Computed values

DFT-LDA run on S4 Sn1 V1(001) (space group #14), 6.2 Å thick layer finished: max. atomic spin moment m_s = 1.094 Bohr magnetons